Computed values

Within DFT-r2SCAN, La11LuRu36Si23C in Amm2 is found to have a net magnetic moment of 0.00 μB/atom.
Within DFT-r2SCAN, Mg2RuRh in I4/mmm is found to have a net magnetic moment of 0.30 μB/atom.
calcium digermanide in P-3m1 was studied in DFT-r2SCAN, where its net magnetic moment equals 0.00 μB/atom.
PbLa2S4 in I-42d was studied in r²SCAN+rVV10, where its net magnetic moment equals 0.00 μB/atom.
MgMnAl2 in P4/nmm was studied in DFT-r2SCAN, where its net magnetic moment equals 0.76 μB/atom.
Ba2SrAs2S6 in Cc was studied in optB86b-vdW, where its net magnetic moment equals 0.00 μB/atom.
Within SCAN, W2Be3Si in P6_3/mmc is found to have a net magnetic moment of 0.00 μB/atom.
Within DFT-r2SCAN, Ba3Tl2P4 in C2/c is found to have a net magnetic moment of 0.00 μB/atom.
PtGa in P6_3/mmc was studied in DFT-r2SCAN, where its net magnetic moment equals 0.00 μB/atom.
TlCu18In8Ga9O36 in P-3m1 was studied in r²SCANh, where its net magnetic moment equals 0.00 μB/atom.
Nb2Co2AlSb in P-4m2 was studied in DFT-r2SCAN, where its net magnetic moment equals 0.00 μB/atom.
Within DFT-r2SCAN, BaIrSb2 in Cmcm is found to have a net magnetic moment of 0.00 μB/atom.